Calculated properties

Crystal; Space group; Case; Method; Remark; Result
Rh(111) (clean surface); -; Cl atom (bonded to Nb) of intact adsorbed NbCl5, coverage 1.01 per nm²; r2SCAN ΔSCF on r2SCAN+rVV10 geometries; "not checked against measurements; at best metastable, as a reacted form is lower; a charge-transfer final state, so the main line may lie higher"; "ΔEB(Cl 2p3/2) + Φ(adsorbate-free surface), relative to the average over 5 Cl bonded to Nb in gaseous NbCl5 -3.23 eV; final-state (screening) part of the Cl 2p3/2 shift (relative to Cl bonded to Nb in gaseous NbCl5, a mean over 5 such atoms, after adding the adsorbate-free surface's work function) -1.93 eV"
unmodified titanium (0001); -; ordered monolayer of the phosphonic acid C12H27O3P (R-PO(OH)2 → RPO3H* + ½ H2, R = dodecyl); r2SCAN+rVV10 on rev-vdW-DF2 geometries; "this kind of calculation missed its lab check; r2SCAN+rVV10's magnetism here may be an artefact; at one density or more, without spin, though the layer may be magnetic; at one density or more, a packing that reacted further is lower, so the layer may not last"; packing density with the lowest energy per molecule among 3.37, 3.85 and 4.49 4.49 molecules/nm²
thermal ALD of Pt on Pt(111) using Pt(CH3)2(COD) followed by H2O2; -; doses: 10 Pa for 2 s then 100 Pa for 10 s, with 5 s purges, cod: 1,5-cyclooctadiene; a mean-field microkinetic model on rev-vdW-DF2 (worse than guessing on published processes); "this model missed its lab check; the precursor already loosens a ligand as it lands; the model has no sink for the precursor's carbon, so any that stays limits growth; saturation is unsure, as dense layers rebuild the surface; no growth of Pt, with solid C favoured; that may be false, as this functional puts deposition too far uphill"; net Pt atom uptake per ALD cycle at 100 °C 0.00 atoms/nm²
amorphous In-Zn-O with In:Zn = 1:2; -; hydroxyl's O at interstitial H (charge +1); r2SCAN ΔSCF; "a learned potential made the glass; without the cell's charged background, about 0.2 eV higher per unit of positive charge; some sites aren't minima in HSE06; some sites include a lasting rearrangement of the glass"; "mean O 1s core-level binding-energy shift over 27 sites (relative to the O mean in the defect-free film) 1.56 eV; O 1s core-level binding energy shift relative to the O average in the defect-free film (minimum over 27 sites) 0.76 eV; O 1s chemical shift with respect to the average O 1s binding energy in the defect-free film, highest of 27 sites 2.34 eV; average O 1s binding energy shift of the 3 O atoms coordinated by 2 In, with respect to the O average in the defect-free film 1.02 eV; mean O 1s binding-energy shift of the 6 sites coordinated by 2 In and 1 Zn, referenced to the mean for O in the defect-free film 1.58 eV; mean O 1s binding-energy shift of the 9 sites coordinated by 1 In and 2 Zn, referenced to the mean for O in the defect-free film 1.72 eV"
SiHCl2 on the Si-terminated (111) facet of TiSi2 (C54 structure) after preadsorption of 10.3 CH3 per nm²; -; 1.36 nm² cell; optB88-vdW//rev-vdW-DF2; "the same calculation in rev-vdW-DF2 missed its lab check on clean surfaces; the surface itself rearranges; includes a transfer of charge that depends on the cell, and is probably overstated; the layer has a lower arrangement that the search missed; may include a further rebuilding of the surface; it binds differently on the clean surface"; adsorption energy difference from the bare surface (positive if weaker) 1.56 eV
(2×1)-reconstructed Si0.5Ge0.5(100) surface with each dimer atom terminated by one chlorine atom; -; "etch step (*Si)SiCl3 → *SiCl + SiCl2(g) (SiCl2 leaving; once the site has reacted with 2 HCl), at the Si that starts bonded to Cl at 2.04, Cl at 2.04, Cl at 2.04 and Si at 2.38 Å, whose 2.04 Å bond breaks, whose 2.38 Å bond breaks, 1.22 nm² cell"; RPBE//r2SCAN+rVV10; "not checked against measurements; includes the strain of a crowded layer; may include the relief of strain in an etched pit; one random arrangement of the alloy"; reaction energy to the pre-desorption adsorbed state 0.46 eV
reaction acac* → CH3CCHC(CH3)O* + O* on Al/Cu-terminated η2-CuAl(001) (axes b < c < a); -; acac: acetylacetonate; harmonic transition-state theory on RPBE//rev-vdW-DF2; -; "log10(k1/s⁻¹), forward step, T = 200 °C 5.2; log10(k1/s⁻¹), forward step, T = 300 °C 6.3; log10(k1/s⁻¹), forward step, T = 400 °C 7.0; common logarithm of the rate constant of the back reaction in s⁻¹ per site, at 300 °C and unit coverages 5.7"
bare (110) face of AlAs; -; "reaction GaCl3(g) → GaCl2* + Cl* (dissociative adsorption; GaCl2 goes to the As atom and Cl to the Al atom) at two bonded surface atoms (bare Al and bare As), 1.36 nm² cell"; rev-vdW-DF2//r2SCAN+rVV10; not checked against measurements; E_ads before reaction (negative = bound) -2.53 eV
a shorted capacitor of wurtzite Al0.67Sc0.33N (0001) between Mo(110) electrodes; -; 8 cation planes thick, ordered alloy with zigzag chains of the rarer cation, at +1% biaxial strain, bcc Mo strained to fit the film, abrupt single-domain model, planes counted from the interface that the polarization points away from; r2SCAN+rVV10; not checked against measurements; "layer-resolved density of states at EF for cation layer 7 0.011 per eV per cation; layer-resolved density of states at EF for cation layer 8 0.060 per eV per cation"
the reaction N2O* → NO* + N* on Ru(0001) precovered with 9.8 CO per nm²; -; 1.02 nm² cell; optB88-vdW//rev-vdW-DF2; "the same calculation in rev-vdW-DF2 missed its lab check on clean surfaces' barriers; the barrier may be too high, as the path starts above the reactants' lowest state"; "reaction barrier measured from the adsorbed reactant 0.33 eV; reverse activation barrier from the separately adsorbed products 2.01 eV; ETS − E(gas-phase reactant) -0.52 eV; change in apparent activation energy relative to the clean surface, both measured from the gas phase 0.63 eV"
4H-carborundum; -; pair made of a N atom occupying a C lattice site and N at an interstitial site, on the hexagonal site of C, net spin 1 μB at charge +1 and 0 μB at charge 0, in a metastable form at charge +1; DFT-r2SCAN; "one charge would lose its carrier to a band; such values missed their lab check"; "effective mode energy in charge state +1, one-dimensional +1/0 configuration coordinate 59 meV; ΔE_rel at q = 0, initial geometry q = +1 0.47 eV; electron–phonon coupling strength (Huang–Rhys factor) in charge state 0, from the geometry of charge state +1 6.5; effective mode energy in charge state 0, one-dimensional +1/0 configuration coordinate 66 meV; emission bandwidth at 0 K for electron capture by a center of charge +1 0.45 eV"
Sb on Si's site near the interface of SiO2 on Si0.75Ge0.25(001) strained to Si; -; 1.7 Å into the amorphous SiO2 from interface 1, at a site bonded to 4 O; HISS; "one site in one model; includes a wider rearrangement of the stack; the same calculation in HSE06 missed its lab check"; "+1/0 trap level above the Si0.75Ge0.25 valence band edge 0.23 eV; 0/-1 trap level above the Si0.75Ge0.25 valence band edge 0.97 eV"
polar Pca2₁ Hf0.5Zr0.5O2 with cation-site fractions of 3.12% Sr and 6.25% Ta; -; stress-free, one quasi-random Zr15Hf14Ta2SrO64 cell, single domain, axis 1 the long one and 3 along the polarization as counted from fluorite; DFT-HSE06; not checked against measurements; "piezoelectric tensor element e33 -1.35 C/m²; piezoelectric tensor element e31 -2.14 C/m²; piezoelectric tensor element e32 -1.61 C/m²; piezoelectric tensor element e15 -0.30 C/m²; piezoelectric tensor element e24 0.66 C/m²"
hexagonal La2O3; P-3m1; Y on La's site next to Y on La's site, in its lowest form at each charge; DD-r2SCAN; "the supercell may bias an open shell's anisotropy; not checked against measurements"; "algebraically smallest eigenvalue of Pij, the elastic dipole tensor, in the -1 charge state with EF at the valence-band edge (positive if the crystal expands) -9.8 eV; elastic dipole P_mid (intermediate eigenvalue, positive for outward expansion of the crystal), charge -1, EF = VBM -9.0 eV; maximum eigenvalue of the elastic dipole tensor Pij for q = -1 and EF = E_VBM (positive = expansive) -8.0 eV"
the aqueous conversion of [Ti(NH3)(H2O)6]⁴⁺ (capped trigonal prismatic, singlet) to [Ti(NH3)(H2O)7]⁴⁺ (square antiprismatic, singlet); -; balanced by liquid water; LC-ωPBE-D3(BJ)/SMD//B3LYP-D4 with no outer waters; not checked against measurements; ΔG⦵ at 25 °C 10.3 kJ/mol
oxygen interstitial (O_i) in a-In-Ga-Zn-O with In:Ga:Zn = 3:2:1; -; mean over sites; HISS + transition-state theory with r2SCAN prefactors; "a learned potential made the glass; not checked against measurements; it may sooner change its charge at some sites; a lower hop is often missed"; "log10 of the lowest-barrier hop rate per second, charge -2, spare oxide ion moving on, at 100 °C 1.5; log10 of the lowest-barrier hop rate per second, charge -2, spare oxide ion moving on, at 250 °C 4.7; log10 of the lowest-barrier hop rate per second, charge -2, spare oxide ion moving on, at 400 °C 6.5"
Cu substituting for Ta at the (11-21) twin boundary in WC-type TaN; -; substituting on the most compressed Ta site, one solute atom per 0.66 nm²; DFT-r2SCAN; not checked against measurements; E_seg vs. substitutional solute in bulk TaN (E_seg < 0: segregation favored) 0.09 eV
rhombohedral barium titanium oxide; R3m, rhombohedral; Ag atom occupying a Ba lattice site; DFT-HSE06; "less sure for a partly filled d or f shell; the host's gap is unsure"; "trap level Et − Ev (1+/1-) 0.93 eV; trap depth Ec − Et (1+/1-) 3.23 eV"
hafnium diboride; P6/mmm, hexagonal; one O atom captured by the Hf monovacancy, O next to 1 B, including the vacancy's formation, O taken from H2O with release of H2, removed Hf referred to the pure element; PBEsol on rescaled r2SCAN geometries; not checked against measurements; "solution energy E_sol excluding zero-point energy 7.69 eV; solution energy including r2SCAN zero-point energy 7.49 eV"
Zr adatom on bare TiC(100); -; -; transition-state theory on RPBE with r2SCAN+rVV10's prefactor; the same calculation in r2SCAN+rVV10 missed its lab check on barriers; "Γ_hop per path in the easiest direction at 25 °C 1900 s⁻¹; Γ_hop per path in the easiest direction at 100 °C 170000 s⁻¹; Γ_hop per path in the easiest direction at 250 °C 2.7e+07 s⁻¹; Γ_hop per path in the easiest direction at 400 °C 4.5e+08 s⁻¹"
CaAu2; Imma; -; RPBE + Boltzmann transport; the same calculation in r2SCAN missed its lab check; "phonon-limited electrical resistivity along a at 673 K 27.0 micro-ohm cm; electron-phonon resistivity at 673 K along [010] 55.1 micro-ohm cm; ρph along the c axis at 673 K 33.5 micro-ohm cm; phonon-limited electrical resistivity at 673 K, averaged over directions 35.3 micro-ohm cm"
cubic indium sesquioxide; -; pair made of a Zn atom occupying an In lattice site and an In vacancy, on the In site with 6 O neighbours at a mean 2.18 Å and the In site with 6 O neighbours at a mean 2.19 Å, net spin 3 μB at charge +1 and 2 μB at charge 0; HISS; "the same atoms are lower as another defect; the spin is unsure; such values missed their lab check"; emission bandwidth at 0 K for electron capture by a center of charge +1 0.50 eV
monoclinic zirconium oxide; P2_1/c, monoclinic; pair made of a N atom occupying an O lattice site and a N atom occupying an O lattice site, charge +3, spin 1/2, on the O site with 3 Zr at a mean 2.09 Å and the O site with 3 Zr at a mean 2.09 Å, about C1 symmetry, nucleus: Zr with 5 O at 2.01 to 2.13 Å and 2 N at 2.30 to 2.36 Å, 2.3 Å from the atom with the most spin; DFT-HSE06; -; "⁹¹Zr nuclear quadrupole coupling constant (NQCC) 55.2 MHz; asymmetry of the EFG tensor 0.80; spin-up minus spin-down electron count in the atom's Voronoi cell 0.077 electrons; net s-electron spin within the atom's projector augmented-wave sphere 0.003 electrons; integrated p spin density inside the atomic PAW sphere 0.005 electrons; atomic d spin population ρd (PAW sphere) 0.043 electrons"
O diffusion along the coincidence interface of Cu(111) with C-terminated 3C-SiC(-1-1-1); -; matched at 13:9 surface cells, rotated by 13.9°, SiC strained by -1.4% and -1.4%; DFT-r2SCAN; "this method missed its lab check; an idealized interface"; "energy of substitutional O relative to the lowest-energy O configuration there 0.00 eV; E(O_i) − E(most stable O state there) 0.29 eV"
amorphous In-Zn-O with In:Zn = 2:1; -; "O atom (bonded to 3 In and 1 Zn; 3.19 Å from the defect) at interstitial H (charge -1; as a hydroxyl; nearest metals Zn at 2.1 Å, Zn at 2.4 Å, In at 2.7 Å, In at 2.8 Å and In at 2.9 Å)"; DFT-r2SCAN; "not checked against measurements; a learned potential made the glass; it may ionize in a larger cell; metals trap two of the electrons, and in HSE06 such forms are almost never as stable as charge +1; without the cell's charged background, about 0.2 eV higher per unit of positive charge; with the core hole its sign may differ"; "initial-state O 1s binding energy relative to the average for oxygen in the defect-free film -0.05 eV; O 1s binding energy shift in the initial-state approximation, relative to the same atom without the defect 0.05 eV"
capture of a free electron by vapor-phase Cr(C2H4)(CO)4 with dissociation to Cr(C2H4)(CO)3⁻ + CO; -; -; ωB97M-V//ωB97X-D3(BJ); "not checked against measurements; the double hybrid and the other functionals disagree"; thermodynamic threshold energy at 0 K 0.01 eV
gas-phase ion-pair formation e⁻ + ScCp2H → ScCpH⁺ + Cp⁻ + e⁻; -; -; B2GP-PLYP-D3(BJ)//ωB97X-D3(BJ); not checked against measurements; thermodynamic threshold energy at 0 K 8.65 eV
N on O's site with added H near the interface of amorphous HfO2 on amorphous In2O3; -; 0.6 Å into the amorphous In2O3 from interface 1; DFT-HSE06; one site in one model; spin-only total magnetic moment of the supercell, charge state 0 0.00 μ_B
amorphous AlOF; -; ligand transfer F* + SiHCl(CH3)2 → Cl* + SiHF(CH3)2, which hands Cl to a top Al atom (originally bonded to 4 F and 2 O), 1.39 nm² cell; RPBE//r2SCAN+rVV10; "r2SCAN+rVV10 missed its lab check on barriers; a more strongly bound state lies off this path; one site of one small amorphous model; the starting site has a lower form"; overall activation barrier including product desorption (maximum energy increase from any state to a subsequent one) 1.58 eV
ζ-niobia; -; Ni atom occupying a Nb lattice site; DFT-r2SCAN; this charge state isn't settled; "shortest Ni–O separation, defect charge -3 1.95 Å; Δr(Ni) from the lattice site, q = -3 0.18 Å"
β-Si3N4 (0001) surface with NH2 and NH densities of 6.0 and 6.0 nm⁻², respectively; -; "reaction N-AlMe(OiPr)* + NH3 → N-Al(NH2)(OiPr)* + CH4 (co-reactant's ligand exchange; following N-H* + AlMe2(OiPr) → N-AlMe(OiPr)* + CH4; the grafted Al is bonded to one N and two NH2 of the surface), 1.50 nm² cell"; RPBE//r2SCAN+rVV10; "r2SCAN+rVV10 missed its lab check on barriers; a lower path may exist"; "E_act, greatest rise from an energy minimum to a first-order saddle point 1.22 eV; reverse activation energy, taken as the largest rise from a minimum to a saddle point 2.11 eV"
borosilicate glass (BSG) with 4 B atoms per 15 Si atoms (Si30B8O72 cell); -; reaction B-O + HCl → B-Cl + H-O of one molecule with one B-O bond, at one 1.37 Å bond picked for a low transition state, with the attacked B bonded to 3 O, and the leaving O to 1 B and 1 Si at an angle of 130° to the bond; r2SCAN+rVV10; "barely checked against measurements; the glass is a bond-switching model; probably about 0.2 eV too low, to judge by coupled cluster on molecules; the attacked bond doesn't fully break"; "reaction barrier measured from the free molecule and the empty glass 0.42 eV; ΔE‡ relative to the molecule's lowest minimum beside the bond 0.88 eV"